Calculated properties

compound  symmetry  method  mixing energy relative to InN and GaN in the P63mc structure [meV/atom]
trigonal InGa5N6 (indium gallium nitride)  P31m  DFT (PBEsol)  15.72